First-principles data

Ge(110) with one H bonded to every outermost Ge atom, etch step Cl2(g) → Cl (on a further H) + Cl (on the site's own Ge and its neighbour Ge), with the surface's Ge-Ge (the named bond) and Ge-Ge and Ge-H parted, which frees HCl (the first reaction of Cl2 near the Ge-Ge back bond of (*Ge)(*GeH)GeCl2; once the site has reacted with 1 HCl), periodic surface cell, 1.36 nm² in area; r2SCAN+rVV10 (remark: not checked against measurements); adsorption energy before reaction (negative if bound) -0.30 eV; reaction energy relative to the separated reactants -1.32 eV
low quartz SiO2(10-10) with 7.6 vicinal silanols per square nanometre, etch step (*O)Si(OH)3 + H2O(g) → *OH + Si(OH)4(g) (H2O breaking the last Si-O back bond; once the site has reacted with 2 H2O), simulation box with 1.31 nm² in-plane area; HSE06-D3(BJ)//r2SCAN+rVV10 with a ωB97M-V cluster correction (remark: not checked against measurements); reactant adsorption energy (negative if bound) -0.76 eV; net energy change from isolated reactants to isolated products 0.82 eV; E(adsorbed products) − E(separated reactants) -0.19 eV; desorption energy of the gas-phase product 1.01 eV
(NH2 + H)/Si(100)-(2×1) at one pair per dimer with all NH2 along the same edge of the row, reaction N-H* + Sn(NMe2)4 → N-Sn(NMe2)3* + HNMe2 (first ligand exchange), simulation box cross-sectional area: 1.18 nm2; RPBE//r2SCAN+rVV10 (remark: not checked against measurements); reactant adsorption energy (negative if bound) 0.73 eV; net energy change from isolated reactants to isolated products 0.16 eV; ΔE_rxn (separated reactants → separated products, best site found) 0.08 eV; ΔE_rxn from separated reactants to products still adsorbed on the surface 1.08 eV; desorption energy of the gas-phase product -0.92 eV